Calculated properties

r2SCAN predicts that kotoite-type Ni3(BO3)2 has a ρ of 4.91 g cm⁻³, an E_compound − E_competing phases of -9 meV per atom and an atomization energy per atom of 5.76 eV per atom.
r2SCAN+rVV10 gives BiPt2Te3 (P-3m1) a ρ of 10.71 g cm⁻³, an E_compound − E_competing phases of 4 meV per atom, an atomization energy per atom of 4.11 eV per atom and an electronic DOS g(E_F) of 0.40 per eV per atom.